DFT results

GaCuF$_4$ (space group P$\bar{4}$3m, #215), at 4 gigapascals / DFT-LDA / density of states within about 0.2 eV of the Fermi level: 1.295 states/eV per atom
ZrSc$_2$O (space group P6$_3$/mmc, #194) / GGA-PBEsol / formation energy: -1.56 eV per atom
C$_{32}$H$_{30}$O$_8$S$_2$ (space group P$\bar{1}$, #2) / HSE06+D3(BJ) / calculated band gap: 1.22 eV
C16H8N2 (space group P-1), at 2 GPa / DD-PBE0 / calculated smallest direct gap: 2.811 eV